r2SCAN+rVV10 predicts that a single Ru adatom on Ru(0001) with 25% of the surface-layer atoms replaced by Ta (remark: not checked against measurements; functionals disagree on its spin; the added element's arrangement is assumed) has an activation energy for adatom hopping along the easiest direction of 0.537 eV.

r2SCAN+rVV10 predicts that a single Cu adatom on Cu(111) with 25% of the surface-layer atoms replaced by Si (remark: not checked against measurements; the added element's arrangement is assumed) has an activation energy for adatom hopping along the easiest direction of 0.224 eV.

r2SCAN+rVV10 gives a single Mo adatom on Mo(110) with Ir in a quarter of its top layer (remark: not checked against measurements; the added element's arrangement is assumed) an activation energy for adatom hopping along the easiest direction of 1.102 eV and an adatom–surface atom exchange barrier, Eex of 1.787 eV.